DFT results

RbGaAs (C2/m) by r2SCAN+rVV10 -> volume 29 Å³/atom
SrLa2Au (P4mm) by r2SCAN -> plasma frequency 2.96 eV, rms Fermi velocity 3.79 ×10⁵ m/s, resistivity times mean free path 22.8 ×10⁻¹⁶ Ω m², lowest plasma frequency 2.33 eV, highest plasma frequency 3.24 eV, resistivity times mean free path along best axis 19.6 ×10⁻¹⁶ Ω m²
La2Cu3Ga2 (C2/m) by r2SCAN -> interband ε2 (0.5 eV) 67, interband ε2 (0.75 eV) 49, interband ε2 (1 eV) 47, interband ε2 (1.25 eV) 33, interband ε2 (1.5 eV) 24, interband ε2 (2 eV) 13
monoclinic N5Sc6 (C2/m) by r2SCAN -> wavelength (dip in reflectance) 510 nm, reflectance (dip in reflectance) 21 %
tetragonal Cl4FInK2 (P4/mmm) by r2SCAN+rVV10 -> mean Bader basin volume (K) 21.4 Å³, mean Bader basin volume (In) 12.4 Å³, mean Bader basin volume (Cl) 32.8 Å³, mean Bader basin volume (F) 15.4 Å³
hexagonal BiInO2 (P63/mmc) by r2SCAN -> mean Bader basin volume (Bi) 26.7 Å³, mean Bader basin volume (In) 12.3 Å³, mean Bader basin volume (O) 14.0 Å³
monoclinic Cl2MnN2 (C2/m) by r2SCAN+rVV10 -> nearest neighbours (N–N) 1.09 Å, nearest neighbours (Mn–Cl) 2.53 Å
monoclinic CaGe2MgS6 (C2/c) by r2SCAN -> volume 23 Å³/atom